DFT results

1. V$_{10}$Fe$_2$CdSn$_3$ (Pmmm): PBE formation energy from the elements 0.05 eV per atom